Crystal  System  Theory  Remark  Result
L10 FeNi(101) surface  d_slab = 8.2 Å  LDA  doubtful: it includes the strain energy of another functional's geometry  surface energy 2.95 J/m²
WMoTe4  sheet  PBEsol  -  electron affinity 3.67 eV